HSE gives Sn4SeS4 (I4/m, No. 87) (remark: doubtful: it includes the strain energy of another functional's geometry) an energy of mixing from Sn4S5 and Sn4Se5 in the I4/m structure of -2.656 meV/atom.
revTPSS gives Sn4Se3S2 (Cm, No. 8) (remark: doubtful: it includes the strain energy of another functional's geometry) an energy of mixing from Sn4S5 and Sn4Se5 in the I4/m structure of 4.011 meV/atom.